When the gas-phase reaction BiMe2Et → BiMe2 + Et is calculated with ωB97M(2)//PBE0-D3(BJ) (remark: not checked against measurements), the bond dissociation enthalpy at 298 K is 205.7 kJ mol⁻¹. We ran HSE06 on r2SCAN geometries on an O atom (neighbours Ga at 1.81 Å (which has 3 O), In at 2.05 Å (6 O), In at 2.11 Å (5 O); 2.64 Å from the defect) at an O vacancy (charge +1; the missing O was bonded to 1 In, 1 Ga and 1 Zn; nearest metals Ga at 1.7 Å, Zn at 1.9 Å, In at 2.1 Å, In at 3.2 Å and Ga at 3.3 Å) in amorphous mixed oxide of indium, gallium and zinc in the atomic proportions 4:2:3 (remark: a learned potential made the glass; this form is never the stable one in HSE06) and found that its spin-up minus spin-down s-electron count in the atomic PAW sphere is 0.005 electrons and its l = 1 projected spin population in the atom's PAW augmentation sphere is 0.069 electrons. We ran CCSD(T)//ωB97X-D3(BJ) on gaseous PH2I (name: iodophosphine) (remark: not checked against measurements) and found that its adiabatic ionization energy is 9.24 eV, its vertical electron affinity (VEA) is 0.04 eV, its adiabatic electron affinity EA_ad is 1.18 eV and its anion vertical detachment energy is 2.17 eV. When Nb<sub>2</sub>InC MAX phase (No. 194) (r2SCAN structure) is calculated with r²SCAN, the (ρ₀λ)_a, constant mean free path is 12.7 ×10⁻¹⁶ Ω m², the resistivity–mean free path product for transport along c, constant-λ approximation is 21.5 ×10⁻¹⁶ Ω m² and the constant-mean-free-path ρλ (harmonic mean over the three principal axes) is 14.7 ×10⁻¹⁶ Ω m². When CH adsorbed on the Mo/N-terminated (001) surface of β-Mo<sub>2</sub>N is calculated with RPBE//rev-vdW-DF2 (remark: the same calculation in rev-vdW-DF2 missed its lab check), the formation energy referenced to gas-phase CH<sub>4</sub> and H<sub>2</sub> is 0.78 eV. When CN⁻ formation from gaseous BrCN by electron-induced ion-pair dissociation with loss of Br⁺ (parent molecule: cyanogen bromide) is calculated with ωB97M-V//ωB97X-D3(BJ) (remark: not checked against measurements), the thermodynamic threshold energy at 0 K is 11.47 eV. We ran RPBE//rev-vdW-DF2 on the reaction Ru(acac)2(CO)2(g) + 1/3 Si3H8(g) → RuSi(s) + 2 CH3CHO(g) + 2 C2H4(g) + 4 CO(g) + 1/3 H2(g) (acac: acetylacetonate) (remark: this method missed its lab check, putting depositions too far uphill) and found that its reaction energy without zero-point or thermal corrections is 3.39 eV, its thermodynamic driving force as ΔG of reaction at 200 °C, each gas at 1 bar is -2.27 eV, its thermodynamic driving force as ΔG of reaction at 300 °C, each gas at 1 bar is -3.35 eV and its thermodynamic driving force as ΔG of reaction at 400 °C, each gas at 1 bar is -4.42 eV. We ran HSE06 on r2SCAN geometries on an O atom (bonded to 3 In and 1 Zn; 3.50 Å from the defect) at an O vacancy (charge 0; the missing O was bonded to 3 In; nearest metals In at 1.7 Å, In at 1.8 Å, In at 2.2 Å, In at 3.2 Å and Ga at 3.6 Å) in amorphous mixed oxide of indium, gallium and zinc in the atomic proportions 3:1:1 (remark: such values missed their lab check; a learned potential made the glass) and found that its oxygen-17 quadrupolar coupling C_Q is 3.47 MHz. When adsorbed WCl<sub>6</sub> on the Si<sub>0.5</sub>Ge<sub>0.5</sub>(100)-2×1 surface with singly H-terminated dimers (one H per dimer atom) (coverage 0.82 per nm², intact) is calculated with r2SCAN+rVV10 (remark: not checked against measurements; the gap nearly closes, so it's sensitive to the cell and method; one random arrangement of the alloy), the adsorption energy, defined as E(adsorbate/surface) − E(surface) − E(free adsorbate) is -0.64 eV. We ran transition-state theory on HSE06-D3(BJ)//r2SCAN+rVV10 on the reaction O-H* + HfCp(OMe)3 → O-Hf(C5H5)(OMe)2* + MeOH (HfCp(OMe)3 = (cyclopentadienyl)trimethoxohafnium) on methylated amorphous SiO<sub>2</sub> with 2.8 × 10¹⁴ Si-CH<sub>3</sub>/cm² and 1.4 × 10¹⁴ OH/cm² (SiOCH model) (1.45 nm² cell, gas at 10 Pa) (remark: r2SCAN+rVV10 missed its lab check on sticking probabilities; one patch of a glass that a learned potential made; the slab may have a lower form) and found that its Arrhenius activation energy of the reaction from the adsorbed state at 250 °C is 0.17 eV, its log10 k<sub>fwd</sub> (k<sub>fwd</sub> in s⁻¹, adsorbed reactant) at 250 °C is 11.5, its log10 of the back-reaction rate constant in s⁻¹ at 250 °C is 8.7 and its log10 of the reaction probability per surface collision at 250 °C is -0.7. We ran RPBE//rev-vdW-DF2 on CH<sub>2</sub>NH(ads) → CH<sub>2</sub>(ads) + NH(ads) on mixed-terminated (Ni/Si) NiSi(111) (remark: not checked against measurements) and found that its reaction energy for separately adsorbed reactants and products is -0.25 eV. We ran RPBE//rev-vdW-DF2 on Al(acac) adsorbed on Mo(321) (acac: acetylacetonate) (remark: the same calculation in rev-vdW-DF2 missed its lab check) and found that its formation energy taking Al(s), CH<sub>4</sub>(g), H<sub>2</sub>O(g) and H<sub>2</sub>(g) as the reference states is 3.14 eV.